Simulation summary

WC run on rhombohedral TiFeO₃ (R3c) (remark: doubtful: it includes the strain energy of another functional's geometry) finished: ΔEf = -2.26 eV atom⁻¹ [observed: TiFeO3 (trigonal, R-3): formation enthalpy -1237.6 kJ/mol (298 K)]
GFN1-xTB (tight binding) run on trigonal SnSi₄C₃Ge₂ (P3m1) finished: wavenumber of the lowest-lying optical phonon at the Brillouin zone centre (negative if imaginary) = 31.20 cm⁻¹
HSE06 run on monoclinic Zn₄TeSeS₂ (Cm) finished: calculated lowest direct band-gap energy E_dir = 1.962 eV
WC run on L12 ScPd₃ (Pm-3m) finished: N(E) within ~0.2 eV of EF = 0.659 states/eV per atom, ⟨vF⟩ = 3.650 10⁵ m/s
AM05 run on Li3SbS4 (I-43m) finished: ΔEf = -0.72 eV atom⁻¹
AM05 run on Pt8In2Se (P4/mmm) finished: N(E) within ~0.4 eV of EF = 0.430 states/eV per atom
PBEsol run on orthorhombic NbWO₄ (Cmmm), at 2 GPa finished: N(E) within ~0.2 eV of EF = 0.487 states/eV per atom
HSE06@PBE run on cubic zinc telluride, +3% biaxial strain in the (001) plane finished: calculated lowest direct band-gap energy E_dir = 1.931 eV [observed: unstrained ZnTe (sphalerite, F-43m): band gap 2.2 eV]